Simulation summary

Q: What does r²SCAN give for a randomly mixed alloy of Mn$_x$Fe$_{1-x}$Sn$_2$ (x = 0.75) [#140]?
A: The mean sizes of spin moments in atomic spheres (Mn) is 3.54 μB and the mean sizes of spin moments in atomic spheres (Fe) is 2.60 μB.

Q: What does r²SCAN+U give for a randomly mixed alloy of V$_x$Rh$_{1-x}$O$_2$ (x = 0.75) [#51] (remark: The cell didn't keep the structure that is given, since the atoms of one kind of site moved 0.17 Å together, so its values are those of a distorted form)?
A: The mean sizes of spin moments in atomic spheres (Rh) is 0.25 μB and the mean sizes of spin moments in atomic spheres (V) is 0.71 μB.

Task: estimate the r²SCAN+U result for a randomly mixed alloy of (V$_x$Ti$_{1-x}$)$_2$O$_3$ (x = 0.25) [#15] (remark: The cell didn't keep the structure that is given, since the atoms of one kind of site moved 0.10 Å together, so its values are those of a distorted form).
Answer: mean sizes of spin moments in atomic spheres (Ti) 0.43 μB and mean sizes of spin moments in atomic spheres (V) 2.02 μB

Task: estimate the r²SCAN result for a random alloy of Mn0.75In0.25Pd3 [I4/mmm].
Answer: mean sizes of spin moments in atomic spheres (Mn) 4.20 μB and mean sizes of spin moments in atomic spheres (Pd) 0.10 μB

Q: What does r²SCAN+U give for a randomly mixed alloy of GdTi$_x$Al$_{1-x}$O$_3$ (x = 0.5) [#62]?
A: The mean sizes of spin moments in atomic spheres (Gd) is 6.84 μB and the mean sizes of spin moments in atomic spheres (Ti) is 0.65 μB.

Q: What does r²SCAN give for a random alloy of Co0.5Rh0.5Ga [Pm-3m]?
A: The mean sizes of spin moments in atomic spheres (Co) is 1.02 μB and the mean sizes of spin moments in atomic spheres (Rh) is 0.07 μB.

Q: What does r²SCAN give for a randomly mixed alloy of Lu$_x$Gd$_{1-x}$TaO$_4$ (x = 0.25) [#13]?
A: The mean sizes of spin moments in atomic spheres (Gd) is 6.87 μB.

Q: What does r²SCAN+rVV10 give for a randomly mixed alloy of Cd$_x$Ti$_{1-x}$S (x = 0.625) [#186] (remark: The cell didn't keep the structure that is given, since its atoms moved up to 1.2 Å from their sites, so its values are those of a distorted form)?
A: The mean sizes of spin moments in atomic spheres (Ti) is 1.03 μB.

Q: What does r²SCAN+rVV10 give for a randomly mixed alloy of Al$_x$V$_{1-x}$Sb (x = 0.633) [#216]?
A: The mean sizes of spin moments in atomic spheres (V) is 2.08 μB and the mean sizes of spin moments in atomic spheres (Sb) is 0.07 μB.

Task: estimate the r²SCAN result for a randomly mixed alloy of GdYWO$_6$ [#19].
Answer: mean sizes of spin moments in atomic spheres (Gd) 6.86 μB

Q: What does r²SCAN+U give for a random alloy of Fe1.75In0.25O3 [R-3c]?
A: The mean sizes of spin moments in atomic spheres (Fe) is 3.90 μB.

Q: What does r²SCAN give for a randomly mixed alloy of Fe$_x$Co$_{1-x}$Sn$_2$ (x = 0.75) [#140]?
A: The mean sizes of spin moments in atomic spheres (Fe) is 2.50 μB and the mean sizes of spin moments in atomic spheres (Co) is 0.93 μB.

Q: What does r²SCAN give for a randomly mixed alloy of Cu$_3$Sb$_{0.25}$Fe$_{0.75}$S$_4$ [#121]?
A: The mean sizes of spin moments in atomic spheres (Cu) is 0.13 μB and the mean sizes of spin moments in atomic spheres (Fe) is 3.29 μB.

Task: estimate the r²SCAN+U result for a random alloy of VGaO3 [C2/c].
Answer: mean sizes of spin moments in atomic spheres (V) 1.49 μB

Q: What does r²SCAN+U give for a randomly mixed alloy of Ti$_2$V$_2$O$_7$ [#1]?
A: The mean sizes of spin moments in atomic spheres (Ti) is 0.06 μB and the mean sizes of spin moments in atomic spheres (V) is 1.49 μB.

Q: What does r²SCAN give for a randomly mixed alloy of Zn$_x$Mn$_{1-x}$S (x = 0.75) [#216]?
A: The mean sizes of spin moments in atomic spheres (Mn) is 4.15 μB.

Q: What does r²SCAN give for a randomly mixed alloy of Cu$_x$Ag$_{1-x}$CrSe$_2$ (x = 0.5) [#160]?
A: The mean sizes of spin moments in atomic spheres (Cr) is 2.93 μB and the mean sizes of spin moments in atomic spheres (Se) is 0.09 μB.

Task: estimate the r²SCAN result for a randomly mixed alloy of MnAl$_{1-x}$Ir$_x$ (x = 0.25) [#123].
Answer: mean sizes of spin moments in atomic spheres (Mn) 3.46 μB

Task: estimate the r²SCAN result for a randomly mixed alloy of GdTa$_x$Nb$_{1-x}$O$_4$ (x = 0.125) [#15].
Answer: mean sizes of spin moments in atomic spheres (Gd) 6.88 μB

Task: estimate the r²SCAN+U result for a randomly mixed alloy of NiW$_x$Mo$_{1-x}$O$_4$ (x = 0.75) [#13].
Answer: mean sizes of spin moments in atomic spheres (Ni) 1.70 μB

Q: What does r²SCAN+U give for a randomly mixed alloy of LaV$_x$Co$_{1-x}$O$_3$ (x = 0.5) [#62]?
A: The mean sizes of spin moments in atomic spheres (Co) is 2.54 μB and the mean sizes of spin moments in atomic spheres (V) is 0.73 μB.

Q: What does r²SCAN give for a randomly mixed alloy of Fe$_x$Ta$_{1-x}$B (x = 0.233) [#63]?
A: The mean sizes of spin moments in atomic spheres (Fe) is 2.57 μB.

Q: What does r²SCAN+U give for a randomly mixed alloy of In$_2$V$_{0.125}$Ti$_{0.875}$O$_5$ [#62]?
A: The mean sizes of spin moments in atomic spheres (V) is 0.74 μB.

Q: What does r²SCAN+rVV10 give for a randomly mixed alloy of Pb$_x$Cr$_{1-x}$Te (x = 0.933) [#225]?
A: The mean sizes of spin moments in atomic spheres (Cr) is 3.80 μB.